Computed values

o-Hf₀.₅Zr₀.₅O₂(100) on a-SiO₂, model's only Zr atom bonded to six O in the orthorhombic Hf0.5Zr0.5O2 in a stack by PBEsol on HSE06 geometries (remark: atoms' shifts narrowly missed their lab check; one small model of the interface; the alloy is an ordered stand-in) -> initial-state Zr 3d binding-energy shift (relative to the mean line inside the orthorhombic Hf0.5Zr0.5O2) -0.44 eV